First-principles data

Q: What does DD-PBE0 on HSE06 geometries give for the V_Ga-V_P complex in zinc-blende gallium(III) phosphide [F-43m, No. 216] (charge -1, spin 1/2, about Cs symmetry, nucleus: P with 4 Ga at 2.36 to 2.37 Å, 5.84 Å from the atom with the most spin, mean of 2 alike) (remark: this charge is never the stable one; the isotropic part lacks core polarization)?
A: The ³¹P isotropic hyperfine interaction a_iso is 23.6 MHz and the dipolar ³¹P hyperfine coupling T (A∥ = A_iso + 2T) is 2.79 MHz.

Task: estimate the r2SCAN on HSE06 geometries result for P on Si's site next to P on Si's site in beta-Si3N4 [P63/m] (charge -1, spin 1/2, about C1 symmetry, nucleus: P with 2 N at 1.73 to 1.76 Å, part of the defect and with the most spin) (remark: this charge is never the stable one; the isotropic part lacks core polarization).
Answer: ³¹P isotropic hyperfine interaction a_iso 443 MHz and dipolar ³¹P hyperfine coupling T (A∥ = A_iso + 2T) 259 MHz

Q: What does HSE06 give for As on Si's site next to P on Si's site in α-quartz SiO2 [P3221] (charge -1, spin 1/2, about C1 symmetry, nucleus: P with 4 O at 1.45 to 1.57 Å, part of the defect, 3.87 Å from the atom with the most spin) (remark: this charge is never the stable one; the isotropic part lacks core polarization)?
A: The ³¹P isotropic hyperfine interaction a_iso is 22.5 MHz and the dipolar ³¹P hyperfine coupling T (A∥ = A_iso + 2T) is 2.23 MHz.

Task: estimate the HSE06 result for a vacancy of P in zinc-blende InP [F-43m] (charge +2, spin 1/2, about C3v symmetry, nucleus: P with 4 In at 2.51 to 2.59 Å, 2.51 Å from the atom with the most spin, mean of 3 alike) (remark: this charge is never the stable one; the isotropic part lacks core polarization).
Answer: ³¹P isotropic hyperfine interaction a_iso 6.40 MHz and dipolar ³¹P hyperfine coupling T (A∥ = A_iso + 2T) 6.36 MHz